PBEsol gives a foreign W atom on the (0001) crystal face of hexagonal Ru [#194] (unreconstructed, with the A step (close-packed, with a square microfacet), on the vicinal (01-19) surface with terraces 10.5 Å wide on average, between A and B steps in turn, one W per 8.1 Å of step, with W in place of a step-edge Ru atom) a magnetic moment of W of 0.0 μB.